Calculated properties

At the r²SCAN+rVV10 level, the removal of one surface atom as SiH4(g) on bare 2×2-reconstructed Si(111) containing adatoms and rest atoms, following hydrogen adsorption to 7.8 × 10¹⁴ cm⁻² (surface unit cell of 1.53 nm²) (remark: not checked against measurements; a rebuilt layer, which a real surface needn't reach; an upper bound) shows a removal energy (at the easiest site found, with any ligands taken from the surface) of 3.83 eV.